(001) AlO9V3 surface (C2/c, monoclinic), terminated by a half layer of AlO over O, from the bulk band edges
functional: DFT-HSE06
ionization potential: 9.06 eV

(010) Ba2Bi2O2S3 surface (C2/m, monoclinic), terminated by Ba2Bi2O2S3 over Ba2Bi2O2S3, from the bulk band edges
functional: DFT-HSE06
ionization potential: 4.60 eV

(001) CaH6KN3 surface (P2_1/c, monoclinic), terminated by H over NH (out of NH3), 2 H (out of NH3), N and K, from the bulk band edges
functional: DFT-HSE06
ionization potential: 4.98 eV

(110) CaGeO5Si surface (C2/c, monoclinic), terminated by O over Ca, from the bulk band edges
functional: DFT-HSE06
ionization potential: 8.82 eV

MgTe2O5 (Pbcn), (110) surface, ending in O over Mg, from the bulk band edges
functional: DFT-HSE06
ionization potential: 6.54 eV

(10-1) C8H12Li2N2O13 surface (P2_1/m, monoclinic), terminated by LiO2 over H6O2, from the bulk band edges
functional: DFT-HSE06
ionization potential: 8.15 eV

(112) LuO4Ta surface (I4_1/a, tetragonal), terminated by O over 2 O, from the bulk band edges
functional: DFT-r2SCAN
ionization potential: 7.96 eV

(010) As3In5S3 surface (Pmm2, orthorhombic), terminated by InAs over InAs and InS, from the bulk band edges
functional: DFT-HSE06
ionization potential: 5.09 eV

(40-1) InSSb surface (C2/m, monoclinic), terminated by Sb over In, from the bulk band edges
functional: r2SCAN+rVV10
ionization potential: 5.22 eV

(11-1) Al2Ba3S6 surface (C2/c, monoclinic), terminated by BaS over S, from the bulk band edges
functional: DFT-HSE06
ionization potential: 5.53 eV

(100) BaInNdO4 surface (P2_1/c, monoclinic), terminated by O over Ba, from the bulk band edges
functional: DFT-r2SCAN
remark: 4f levels left out
ionization potential: 6.24 eV

MnV2O6 (C2/c), (100) surface, ending in O over O, V and O, from the bulk band edges
functional: r2SCAN+U
ionization potential: 7.95 eV

FeRh2S4 (Fd-3m), (111) surface, ending in Rh over Fe, from the bulk band edges
functional: DFT-HSE06
ionization potential: 4.43 eV

(105) Ag3Ga2InSe6 surface (I-4, tetragonal), terminated by Ag over Se, from the bulk band edges
functional: r2SCAN+rVV10
ionization potential: 5.61 eV

(10-10) CdI2-type GeI2 surface, terminated by I over Ge, from the bulk band edges
functional: r2SCAN+rVV10
ionization potential: 5.94 eV

(001) H3La3O8V surface (P2_1/m, monoclinic), terminated by 2 O over OH3, from the bulk band edges
functional: r2SCAN+U
ionization potential: 3.64 eV

(102) Ba2O8Si3 surface (P2_1/c, monoclinic), terminated by Ba over O and O, from the bulk band edges
functional: DFT-r2SCAN
ionization potential: 4.33 eV

Sc2O3 (R-3c), (01-12) surface, ending in O over Sc, from the bulk band edges
functional: DFT-HSE06
ionization potential: 6.66 eV

(010) Tutton salt Cs2Mn(SO4)2·6H2O surface, terminated by O over OH, from the bulk band edges
functional: DFT-HSE06
ionization potential: 6.46 eV

(110) Mg2O4Ru surface (P4_122, tetragonal), terminated by a half layer of Mg over Mg2Ru2O6, from the bulk band edges
functional: DFT-HSE06
ionization potential: 5.02 eV

(01-1) ordered Sb2Se2.25S0.75 surface (P-1, triclinic), terminated by 2 Se over 2 Se, from the bulk band edges
functional: r2SCAN+rVV10
ionization potential: 5.80 eV

(110) Gd2Ge2O7 surface (C2/m, monoclinic), terminated by 2 O over Gd, from the bulk band edges
functional: DFT-r2SCAN
ionization potential: 7.01 eV

(11-20) stillwellite-type AsBBaO5 surface, terminated by a half layer of O over BaAs (out of BaBAs), 2 O and 2 B, from the bulk band edges
functional: DFT-r2SCAN
ionization potential: 7.20 eV

(10-1) GdP5 surface (P2_1/m, monoclinic), terminated by P over GdP2, from the bulk band edges
functional: DFT-r2SCAN
ionization potential: 4.88 eV